formula; symmetry; case; theory; remark; result
Cs2Pb2ICl3Br2; Fmmm, orthorhombic; -; DFT-PBEsol; -; calculated band gap 1.5 eV
GaAl2As2P; P3m1, trigonal; neutral antisite P on the Ga sublattice (P_{Ga}), 24-atom supercell, referenced to the pure elements; MACE-MPA-0 (machine-learned potential); -; formation energy 1.7 eV
GeSi3; Pm; neutral Si vacancy (site 1 of 9), 24-atom cell, Si-rich; rVV10; doubtful: it includes the strain energy of another functional's geometry; formation energy 2.7 eV
Ga5AlAsSb5; Cm; Sn substituting for Ga (site 4 of 5), 6.67% Sn; LAK; -; calculated gap between filled and empty levels 0.000 eV
CoFe; Imma, orthorhombic; (001) face, film thickness 12.1 Å; MACE-MPA-0 (machine-learned potential); -; surface energy 2.3 J/m²
W2GeSi3; Cmmm, orthorhombic; (010) face, film thickness 7.9 Å; DFT-PBEsol; -; density of states within about 0.2 eV of the Fermi level 0.583 states/eV per atom
CdZn2O3; P3m1, trigonal; (11-20) face, film thickness 6.7 Å; PBEsol+D3; doubtful: it includes the strain energy of another functional's geometry; surface energy 1.2 J/m²
SnSi3; R3, rhombohedral; Al replacing Sn (Al_{Sn}) (site 3 of 3), sublattice concentration 1/6; PET-MAD-S 1.6 (machine-learned potential); -; substitution energy 0.2 eV